DD-r2SCANH run on Al2GaInP4 (P-42m), +0.8% uniaxial strain along [001] finished: computed electronic band gap = 2.37 eV
LDA run on V2CGe (P6_3/mmc), +3.38% shear strain between [1-100] and [11-20] finished: computed electronic band gap = 0.00 eV [measured: unstrained V2CGe (MAX phase, P63/mmc): band gap 0 eV (a metal, no gap)]
LDA run on Zr2CO (R-3m), -0.5% uniaxial strain along [0001] finished: computed electronic band gap = 0.00 eV
HSE06 run on Al4CuPtZr2 (Amm2) finished: computed electronic band gap = 0.00 eV
B3PW91 run on PbSe (R-3m) finished: computed electronic band gap = 0.52 eV [measured: PbSe (phase not stated): band gap 0.26 eV (direct, at L point)]
r2SCAN run on Pt2Au (C2/m) finished: computed electronic band gap = 0.00 eV
sX-LDA run on Bi2Te3 (R3m) finished: computed electronic band gap = 0.51 eV [measured: Bi2Te3 (trigonal, R-3m): band gap 0.13 eV]
AM05+U run on Cu2S3 (Fdd2) finished: computed electronic band gap = 0.75 eV